DFT results

Sn2Pb5Si [P3m1, no. 156] by rSCAN (remark: doubtful: it includes the strain energy of another functional's geometry) -> E_f 0.26 eV per atom
Ca2ZrPbO6 [P4/mmm, no. 123] by PBE (remark: doubtful: it includes the strain energy of another functional's geometry) -> E_f -2.29 eV per atom
TaRuSe4 [P21/c, no. 14] by revPBE (remark: doubtful: it includes the strain energy of another functional's geometry) -> E_f -0.22 eV per atom
HfTa2NbC4 [Pmm2] by PBEsol -> E_f -0.77 eV per atom